First-principles data

| Formula | Symmetry | System | Method | Result |
|---|---|---|---|---|
| K7Al2Sb5 | P21/m | (100) surface | DFT-r2SCAN | r2SCAN E_ads(CH4, molecular) -0.11 eV |
| triclinic PbK2O2 | P-1, No. 2 | - | r²SCAN+rVV10 | magnetic moment per atom 0.0 μB per atom |
| (100) tetragonal Ga3Zr surface | I4/mmm, No. 139 | - | DFT-r2SCAN | E_surf 1.4 J m-2 |
| stannite Cu2CdSiTe4 | I-42m | - | the study of doping limits (r²SCAN, against HSE06's band edges) | n-type doping limit below the conduction band minimum 0.701 eV; p-type doping limit relative to the valence band maximum -0.05 eV |